{"compound": "hydroxylated monoclinic HfO2(-111), with 2.3 terminal OH, 2.3 bridging OH and 2.3 H2O per nm²", "system": "recoil ejection of OH from the surface, OH with 1 O-Hf bond to the surface given a translational kick straight out along the normal, its O starting 0.56 Å under the highest atom, in a 1.31 nm² cell at 0 K", "method": "HSE06 on r2SCAN geometries", "remark": "not checked against measurements", "frozen-atom removal energy (to take neutral OH far away with every atom frozen) [eV]": 5.93}